ordered Ta1.25Nb0.75N3 (Pm, #6) was studied in HISS (remark: doubtful: it includes the strain energy of another functional's geometry), where its energy of mixing from Ta2N3 and Nb2N3 in the Pnma structure equals -4.015 meV/atom.